Calculated properties

1. LiAl5As4Se2 [Pmc21]: G0W0 with spin-orbit coupling computed energy gap 3.0 eV
2. Cd11Zn12BeO24 [R3]: B3LYP computed energy gap 2.0 eV